DFT results

Calculations on Nb2MoRu in Fm-3m, no. 225 with r2SCAN (remark: doubtful) yield a mean Fermi velocity of 4.057 10⁵ m/s.
With HSE06, we obtain for AgInSeTe in R3m, no. 160 (remark: doubtful) a mean Fermi velocity of 4.012 10⁵ m/s.